## Hf3S4Te2 [P3m1], neutral Hf vacancy (site 1 of 3), 36-atom cell
rVV10 results
remark: doubtful: the cell, or its vacuum, may be too small for this result
N(E) within ~0.4 eV of EF: 0.221 states/eV per atom

## ScCoGe [P-62m], (10-10) surface, 16.5 Å film
MACE-MPA-0 (machine-learned potential) results
surface energy: 1.82 J/m²

## Ge6AsNO8F6 [R3]
rev-vdW-DF2 results
remark: doubtful: the cell and its end members may not have kept one structure
mixing energy relative to Ge₃NO₄F₃ and Ge₃AsO₄F₃ in the R3 structure: -4.664 meV per atom

## TiSiC2 [P-4m2], neutral H interstitial, 32-atom cell, from the pure elements
MACE-MPA-0+D3(BJ) (machine-learned potential) results
E_form: -0.36 eV

## beta-MoB2 [R-3m]
HISS results
N(E) within ~0.4 eV of EF: 0.227 states/eV per atom

## NbPd4 [I4/m], (100) surface, 9.4 Å film
LDA results
remark: doubtful: it includes the strain energy of another functional's geometry
surface energy: 2.50 J/m²

## TlSmS₂ [R3̄m]
r2SCAN results
computed bandgap energy: 0.00 eV

## Tl₆SePo₂(100) surface [C2/m], thickness t = 8.9 Å
HSE06 results
vacuum work function: 4.12 eV